DFT results

formula & symmetry & theory & remark & enthalpy of formation [eV per atom] & observed \\
\hline
PbCdOCl2 & P2_1/c, monoclinic & SevenNet-0 (machine-learned potential) & - & -1.2 & - \\
ordered SiSe0.75S0.25 & C2, monoclinic & r2SCAN+rVV10 & - & -0.3 & - \\
HfZrVSe6 & R3, rhombohedral & DFT (PBEsol) & doubtful: it includes the strain energy of another functional's geometry & -1.1 & - \\
AuHS & Aem2, orthorhombic & optB88-vdW & doubtful: it includes the strain energy of another functional's geometry & -0.2 & - \\
Fe2Se2S & C2, monoclinic & DFT (PBEsol) & - & -0.4 & - \\
PtPdNi2 & R-3m, rhombohedral & hybrid DFT (HSE06) & doubtful: it includes the strain energy of another functional's geometry & -0.3 & - \\
Ti8Ta4Co3Ni & I4/mmm, tetragonal & DFT (PBEsol) & - & -0.2 & - \\
Ag2Cd2Ga2TeSe5 & P1, triclinic & PET-OMat-S (machine-learned potential) & - & -0.5 & - \\
Ni3B & I-4 & r2SCAN+rVV10 & - & -0.2 & Ni3B (orthorhombic, Pnma): formation enthalpy -88.9 kJ/mol, or -0.23 eV/atom (298 K) \\
IrNi5 & Amm2, orthorhombic & MS-PBEl & doubtful: it includes the strain energy of another functional's geometry & 0.1 & - \\
Nb6Fe2CuNi & Fmm2 & DFT (r2SCAN) & - & 0.2 & - \\
SrRhCoSi2 & I-4m2, tetragonal & DFT (r2SCAN) & - & -0.7 & - \\
Ti2NbSi2 & P4/mbm, tetragonal & mBEEF & - & -0.7 & - \\
SrMgZn & P4/nmm, tetragonal & MACE-MPA-0 (machine-learned potential) & - & -0.2 & - \\
CoPdAs6 & C2/m, monoclinic & DFT-LDA & doubtful: it includes the strain energy of another functional's geometry & -0.3 & - \\
Sc4TeS3Se & P-1, triclinic & DFT (r2SCAN) & - & -2.0 & - \\